Calculated properties

unsaturated Ga bond with As_2O back-bonds near the interface of Al<sub>2</sub>O<sub>3</sub> on cation-terminated In<sub>0.5</sub>Ga<sub>0.5</sub>As(001), 0.5 Å into the In0.5Ga0.5As from interface 1, the upper cation-terminated (001) face of In0.5Ga0.5As against Al2O3, total charge 0, reaction: among the atoms of Ga• + NH3, a step that breaks N-H and forms Ga-H and Al-O | DFT (r2SCAN) (remark: one path at one site in one model; a more direct path may be much lower; the products have a lower arrangement; only H's modes are counted, with one too many at the saddle; not checked against measurements) | change in forward barrier height due to zero-point energy, for hydrogen: -0.203 eV | zero-point vibrational energy (ZPVE) correction to the forward barrier height, deuterium case: -0.143 eV | zero-point vibrational energy correction to the reverse activation barrier, ordinary hydrogen (¹H): -0.059 eV | ΔE<sub>ZPE</sub>,rev (D): -0.041 eV | reaction-energy shift from zero-point motion for ¹H: -0.144 eV | ZPE correction to ΔE<sub>rxn</sub> with D in place of H: -0.102 eV
regular N atom near the interface of nitrided SiO2 on the polar faces of 4H-SiC, 1.2 Å into the amorphous SiO2 from interface 1, the Si face, (0001), of 4H-SiC against nitrided SiO2, total charge +1, reaction: H in a bond of the channel → H on the interface's N | DFT (r2SCAN) (remark: one path at one site in one model; only H's modes are counted; not checked against measurements) | change in forward barrier height due to zero-point energy, for hydrogen: -0.115 eV | zero-point vibrational energy (ZPVE) correction to the forward barrier height, deuterium case: -0.082 eV | zero-point vibrational energy correction to the reverse activation barrier, ordinary hydrogen (¹H): -0.178 eV | ΔE<sub>ZPE</sub>,rev (D): -0.126 eV | reaction-energy shift from zero-point motion for ¹H: 0.063 eV | ZPE correction to ΔE<sub>rxn</sub> with D in place of H: 0.044 eV